## MgGe$_{2}$P$_{2}$Cl$_{2}$ [R$\bar{3}$m], temperature: 300
Boltzmann equation in r²SCAN+rVV10 results
r2SCAN BTE lattice thermal conductivity at 300 K, averaged over x, y and z: 16.87 W/m·K
r2SCAN BTE phonon thermal conductivity κ$_{ph}$ in the direction of poorest heat conduction at 300 K: 0.89 W/m·K
κ$_{L}$,max/κ$_{L}$,min (r2SCAN+vdW, 300 K): 28.0
mean phonon Γ/ω (r2SCAN+vdW, 300 K): 1.1 %
fractional contribution of intermode tunnelling to κ$_{ph}$ at T = 300 K from the phonon Boltzmann equation in r2SCAN: 1.00 %